DFT results

CdMg2O3 [I-4m2] was studied in DFT (PBE), where its formation energy equals -2.08 eV per atom.